DFT results

Calculations on Sr2Bi2Se5 (space group P-3m1) with r²SCAN+rVV10 yield a net spin moment of 0.0 μB/atom.
Calculations on In5S7 (space group C2/m) with DFT (r2SCAN) yield a net spin moment of 0.0 μB/atom.
Calculations on andalusite-type Al2GeO5 with hybrid DFT (HSE06) yield a net spin moment of 0.0 μB/atom.
Calculations on Ba2GaGe (space group Amm2) with r²SCAN+rVV10 (remark: the magnetic order is undecided) yield a net spin moment of 0.2 μB/atom.
With r²SCANh, we obtain for K2CuNbSe4 (space group Fddd) a net spin moment of 0.0 μB/atom.
With DFT (r2SCAN), we obtain for Pd5TlAs (space group P4/mmm) a net spin moment of 0.0 μB/atom.
Calculations on HfIn (space group P4/mmm) with r²SCAN+rVV10 yield a net spin moment of 0.0 μB/atom.
Calculations on Pd3Te2 (space group Cmcm) with DFT (r2SCAN) yield a net spin moment of 0.0 μB/atom.
With DFT (r2SCAN), we obtain for Li4Ag4In (space group P-3m1) a net spin moment of 0.0 μB/atom.
Calculations on Pt8In (space group I4/mmm) with DFT (r2SCAN) yield a net spin moment of 0.0 μB/atom.
With r²SCANh, we obtain for Ba4ZnSn11O16 (space group Pm) a net spin moment of 0.0 μB/atom.
Calculations on CsHf2(AsO4)3 (space group R-3c) with r²SCAN+rVV10 yield a net spin moment of 0.0 μB/atom.